SiH₄ adsorbed on a freestanding graphene sheet, coverage 0.77 per nm², intact | r²SCAN+rVV10 (remark: not checked against measurements) | E_ads (negative for stable adsorption) -0.21 eV
fluorite CaF₂, vacancy-H pair (V_Ca–Hᵢ), in its lowest form at each charge | DD-r²SCAN (remark: not checked against measurements) | lowest eigenvalue of the elastic dipole tensor in charge state -1, with the Fermi level at the VBM (positive for lattice expansion) 3.4 eV | elastic dipole tensor, middle principal component, q = -1, EF at VBM, positive if the defect expands the lattice 6.3 eV | largest elastic dipole eigenvalue at charge -1, Fermi energy at the valence-band maximum (positive if the lattice expands) 6.8 eV
free-standing brookite TiO₂(010) slab with 8 cation layers, indexed on a 9.2 × 5.4 × 5.1 Å cell, bare | one-shot HSE06 on r²SCAN+rVV10 orbitals and geometries (remark: not checked against measurements; the k-mesh can miss a band edge) | mean ionization potential (IP) of the top and bottom surfaces 8.23 eV
Ir(CH₂CHCH₂)* → Ir(CH₂CCH₂)* + H* on Ir(211) | r²SCAN+rVV10//rev-vdW-DF2 (remark: this method puts whole depositions too far uphill) | reaction energy relative to isolated adsorbed species, without coadsorbate interactions -0.26 eV
monoclinic Ga1 In1 O4 Zn1 [P2/m], Zn-Zn pair (Zn_Ga–Zn_Ga), Ga and Zn ordered in rows, charge 0, spin 1, about C2h symmetry, nucleus: Ga with 5 O at 1.86 to 2.20 Å, 3.8 Å from the atom with the most spin, mean of 4 alike | HSE06 hybrid DFT (remark: the isotropic part lacks core polarization) | ⁶⁹Ga principal hyperfine coupling constant (smallest in magnitude) -2.62 MHz | ⁶⁹Ga principal hyperfine coupling constant (second largest in magnitude) -3.05 MHz | largest-magnitude principal value of the ⁶⁹Ga hyperfine tensor -3.45 MHz
pair of neutral O and V atoms in vacuum, lowest electronic state found, relative to the separate atoms | scalar-relativistic r²SCAN (remark: not checked against measurements) | interatomic potential at 0.125 Å 9191.8 eV | interatomic potential at 0.15 Å 6714.7 eV | interatomic potential at 0.2 Å 3869.8 eV | interatomic potential at 0.25 Å 2400.4 eV | interatomic potential at 0.3 Å 1586.3 eV | interatomic potential at 0.35 Å 1106.4 eV
the reaction CH3NCH* → CH3N* + CH* on Si-terminated CoSi2(111) | rev-vdW-DF2 (remark: this method missed its lab check) | activation energy from the adsorbed reactant 1.47 eV
V_OH defect (one H inside an O vacancy) in a-In-Ga-Zn-O with In:Ga:Zn = 2:1:2, charge 0, with H bonded to Zn at 1.86 Å, In at 1.93 Å, In at 2.23 Å, and 2.35 Å from the nearest O | r2SCAN meta-GGA (remark: a learned potential made the glass) | Bader charge of the hydrogen atom -0.49 e
aqueous Ge–H oxidation of germanium, modeled as a GeH(GeH₃)₂-H cluster, with H₂O₂ as the oxidant, 4 further explicit waters, etchant at 1 mol/L, one-step oxidation | ωB97M-V/SMD//B3LYP-D4 (remark: this method missed its lab check; probably too high, as this functional overestimates saddles with a long O-O bond) | electronic energy of the transition state relative to the separated reactants (Ge-O forms, H-O forms, Ge-H breaks, O-O breaks and 3 H transfers) 117.3 kJ/mol
C penetration into Ta(110), 1.6 C atoms/nm², from its most stable site on the surface to that up to 2.15 Å deep | rev-vdW-DF2 + harmonic transition-state theory | lg(k/s⁻¹) at 200 °C -0.8 | lg(k/s⁻¹) at 300 °C 1.6 | lg(k/s⁻¹) at 400 °C 3.3
ligand substitution [Ru(H₂O)₆]²⁺ + C₂H₂N₃⁻ ⇄ [Ru(C₂H₂N₃)(H₂O)₅]⁺ + H₂O in aqueous medium, ligand, in any protonation state: 1,2,4-triazole | LC-ωPBE-D3(BJ)/SMD//B3LYP-D4 with no outer waters (remark: the same calculation in ωB97M-V/SMD missed its lab check; the method's mean absolute error on like measurements is 8.8 log units) | lg K for complex formation at 25 °C 17.3
a-SiO₂ with Si-CH₃ species at an areal density of 4.1 nm⁻², etch step (*O)2Si(CH3)2 + H2O(g) → (*O)2Si(CH3)(OH) + CH4(g) (H2O replacing CH3), at the Si that starts bonded to O at 1.64, O at 1.65, C at 1.84 and C at 1.85 Å, whose 1.85 Å bond breaks, 1.45 nm² cell | r²SCAN+rVV10 (remark: may include the release of crowding strain; one patch of a glass that a learned potential made; one site of one small amorphous model) | equilibrium length of the product's new Si-O bond 1.63 Å